DFT results

compound	symmetry	system	functional	result
RbAg2VS4	Ama2, orthorhombic	gap: HSE06, wavelength: 589, thickness: 500	r²SCAN+rVV10 with independent particles and HSE06's gap, at long wavelengths	long-wave refractive index by independent particles 2.43; long-wave birefringence by independent particles 0.116
HoScO2Br2	Amm2, orthorhombic	-	r²SCAN+rVV10	volume 19.8 Å³/atom
Fe2As	P4/nmm, tetragonal	-	r²SCAN+rVV10	net magnetic moment 0.00 μB/atom
ZrTiAsH	P4/nmm, tetragonal	-	DFT-r2SCAN	net magnetic moment 0.00 μB/atom
Sr6Ac2O9	P-31m, trigonal	-	DFT-r2SCAN	formation energy -3.07 eV/atom
Fr2AgTaS4	Fddd	-	HSEsol	volume 33.2 Å³/atom
CsZnAuS2	Cmme, orthorhombic	-	r²SCAN+rVV10	net magnetic moment 0.00 μB/atom
Rb4Fe5O10	I-4, tetragonal	-	r²SCAN+U	largest atomic moment 3.65 μB; magnetisation 0.00 T; size of the spin polarisation at Fermi level 0.0 %; lead of parallel spins over the best other order -198.3 meV per magnetic atom